{"formula": "Cs2KIrO6", "sg": "Fm-3m", "xc": "DFT-PBEsol", "VRH Poisson's ratio": 0.286, "speed of sound (longitudinal, polycrystalline) [km s⁻¹]": 3.489, "shear sound speed (polycrystalline) [km s⁻¹]": 1.911, "Debye temperature from elastic constants [K]": 242.8}